DFT results

Compound; Space group; Case; Functional; Remark; Result
interstitial O in amorphous In-Ga-Zn oxide (In:Ga:Zn = 1:1:4); -; at a site where it rests at charge 0 as a peroxide ion, with O bonded to Zn at 1.94 Å, Zn at 2.02 Å, Zn at 2.26 Å, and O bonded to In at 2.11 Å, In at 2.19 Å; DD-PBE0; "a learned potential made the glass; not checked against measurements, and a related check on crystals missed; one site in one model"; "(0/2−) transition level below the conduction band 1.14 eV; (0/2−) transition level above the valence band 2.12 eV"
Zr(NMe2)4 adsorbed on fluorinated α-Al2O3(0001), with 15.3 bridging F per nm²; -; molecularly adsorbed at 0.73 per nm²; ωB97M-V//r²SCAN+rVV10; not checked against measurements; binding energy to the surface (negative if bound) -0.64 eV
clean monoclinic HfO2(001) slab; -; C atom (bonded to 3 H and C) of intact adsorbed EtSH, θ = 0.95 nm⁻²; PBEsol ΔSCF on r²SCAN+rVV10 geometries; "its lab check passed, but had no case like this; the surface is metastable, as it has a lower form; at best metastable, as a reacted form is lower"; binding energy Eb of the carbon 1s level with respect to the vacuum level of the surface without adsorbates (calibrated to one measured line) 290.68 eV
Al7BN8; #8; point defect P_{i}, ordered phase of the alloy; DD-RSH-CAM; "a lower state may be missing; this method missed its lab check"; "(3+/+) transition level above the valence band 3.26 eV; (3+/+) transition level below the conduction band 2.65 eV; (−/3−) transition level above the valence band 4.67 eV; (−/3−) transition level below the conduction band 1.24 eV"